Computed values

the gas-phase ion-pair formation e⁻ + CuFCl → CuCl⁺ + F⁻ + e⁻ by B2GP-PLYP-D3(BJ)//ωB97X-D3(BJ) (remark: not checked against measurements) -> thermochemical onset at 0 K 9.61 eV